DFT results

| compound | case | theory | remark | result |
|---|---|---|---|---|
| peroxide O-O bond arising from self-trapping of holes (net charge +2) in InGaZnO₄ glass cooled at 3 K ps⁻¹ | localized within a few Å of an O site at the valence band maximum, originally coordinated by one Zn (1.86 Å) and two In (2.03, 2.10 Å) | DD-PBE0 | a learned potential made the glass; not checked against measurements, and a related check on crystals missed; a single hole may be bound too weakly; one site in one model | effective correlation energy U -1.35 eV |
| vacant Si site near the SiO₂/4H-SiC interface, SiO₂ on both polar faces | 0.7 Å into the 4H-SiC from interface 1, the Si face, (0001), of 4H-SiC against SiO2, at a site bonded to 3 C + 1 O | HSE06 | one site in one model; the defect moves or rebonds away from this site; includes a wider rearrangement of the stack; this method missed its lab check | effective correlation energy U (charge +1) 1.05 eV |